DFT results

crystal	space group	theory	remark	ΔHf [eV/atom]
2H-BaNiO3	#194	LAK	doubtful: it includes the strain energy of another functional's geometry	-2.05
C3Hf2Mo	#156	WC	-	-0.03
AuCuGa4La6	#139	r²SCAN+SOC	-	-0.57
Ca3SnTe4	#121	r²SCAN+SOC	doubtful: it includes the strain energy of another functional's geometry	-1.21
CuPd2Sn2	#164	DFT (r2SCAN)	-	-0.33
Cu2Ga2Y	#139	WC	-	-0.44
Al4N3Sb	#25	vdW-DF3-opt2	doubtful: it includes the strain energy of another functional's geometry	-0.91
As2BiScSe4Te2	#8	MS0	doubtful: it includes the strain energy of another functional's geometry	-0.48
CaH6LaNa	#143	WC	-	-0.52
GaPt10Sn	#2	r²SCAN+SOC	doubtful: it includes the strain energy of another functional's geometry	-0.21
BPtRh2Y	#123	RPA@r²SCAN	doubtful: it includes the strain energy of another functional's geometry	-0.88
Au9Nb2Sb	#164	r²SCAN+D3(BJ)-ATM	doubtful: a missing or small moment may come from starting with too little spin, or none	0.16